Simulation summary

Formula	System	Functional	Remark	Thermodynamic transition level ε(+2/0) referenced to the valence band maximum of monoclinic HfO$_2$ [eV]
N on O's site near the interface of monoclinic HfO2(001) on amorphous SiO2	0.5 Å into monoclinic HfO$_2$ from interface 2, site bonded to 2 Hf + 1 Si	r2SCAN meta-GGA	one site in one model; a metastable level in HSE06; involves a charge at which the stack's own anions bond to each other; the same calculation in HSE06 missed its lab check	0.20